DFT results

| Compound | Space group | System | Theory | Formation energy before geometry optimization [eV] |
|---|---|---|---|---|
| Ba$_{3}$CaO$_{9}$Ru$_{2}$ | P$\bar{3}$m1 | neutral vacancy on the oxygen sublattice ($\mathrm{V_{O}}$), O-rich chemical potentials, position 6i, (x, y, z) = (0.18, 0.82, 0.69) | r²SCAN | 4.37 |